## Au$_2$CuPd$_2$Sn (space group R3m, #160), on the lattice of Au2CuIn2Sn
DFT-PBEsol results
computed energy gap: 0.00 eV

## Hf$_2$MoSiC$_4$ (space group P3m1, #156), +2.25% uniaxial strain along [1-100]
AM05 results
remark: doubtful: the cells may differ in a second way, such as a distortion that only some of them made, so their differences needn't come from the stated change
strain energy: 3.714 meV atom⁻¹

## CrRh$_5$ (space group Cmmm, #65)
DFT-PBEsol results
average volume per atom: 13.2 Å³/atom

## In$_2$BAl$_2$N$_5$ (space group R3m, #160)
DFT-r2SCAN results
hole conductivity effective mass (directional harmonic mean): 0.589 m_e

## CuNi$_2$InSb (space group P3m1, #156)
DFT-r2SCAN results
average volume per atom: 15.8 Å³/atom

## LaW$_2$Al$_4$ (space group I4/mmm, #139)
DFT-PBEsol results
bulk modulus B$_0$: 141 GPa

## ordered Mg$_{0.25}$Cd$_{0.75}$S$_{0.75}$Se$_{0.25}$ (space group Pm, #6)
DFT-PBEsol results
computed energy gap: 1.20 eV

## ScZr$_3$Ge$_2$ (space group P$\bar{4}$m2, #115)
vdW-DF-C09 results
remark: doubtful: it includes the strain energy of another functional's geometry
E$_{form}$: -0.71 eV/atom

## YSi$_2$TaS$_8$ (space group I$\bar{4}$m2, #119)
DFT-HSE06 results
remark: doubtful: it includes the strain energy of another functional's geometry
E$_{form}$: -0.96 eV/atom

## Ta$_2$GaC (space group R$\bar{3}$m, #166)
DFT-HSE06 results
softest optical mode frequency at q = 0 (negative if unstable): 109.0 cm⁻¹

## CaZrHf2O7 (space group C2), +2% biaxial strain in the (001) plane
DFT-HSE06 results
a: 6.952 Å
lattice constant b: 9.454 Å
length of lattice vector c: 5.370 Å
mass per unit volume: 5.743 g/cm³
average nearest-neighbor distance: 2.008 Å
shortest O nearest-neighbour distance: 1.957 Å

## Ba$_2$MnZn$_2$As$_2$O$_2$ (space group I4/mmm, #139)
DFT-r2SCAN results
remark: doubtful: two programs disagree under PBEsol
length of lattice vector c: 19.49 Å
expt.: a = 4.243, c = 19.509 Å (Sr2Mn2As2O2 type, neutron diffraction)

## Ga$_5$Al$_2$SbAs$_6$ (space group R3m, #160), +2% uniaxial strain along [11-20]
GFN1-xTB (tight binding) results
average volume per atom: 24.2 Å³/atom

## TaTiSi$_2$C$_4$ (space group P3m1, #156)
MACE-MPA-0 (machine-learned potential) results
G$_H$: 78.37 GPa
aggregate Young's modulus Y (VRH): 204.0 GPa
stiffness matrix element C11: 291.8 GPa
stiffness matrix element C12: 114.7 GPa
stiffness matrix element C13: 95.04 GPa
stiffness matrix element C33: 349.1 GPa

## MgYCu$_4$ (space group F$\bar{4}$3m, #216)
DFT-r2SCAN results
mass per unit volume: 6.625 g/cm³
average nearest-neighbor distance: 2.662 Å
a: 7.168 Å
average Cu-site bond length (6 nearest neighbors): 2.534 Å

## ordered AlP$_{0.2}$As$_{0.2}$Sb$_{0.6}$ (space group Imm2, #44), at 2 GPa
DFT-r2SCAN results
a: 4.163 Å
lattice constant b: 4.164 Å
length of lattice vector c: 29.27 Å
mass per unit volume: 3.966 g/cm³
average nearest-neighbor distance: 2.528 Å
shortest As nearest-neighbour distance: 2.471 Å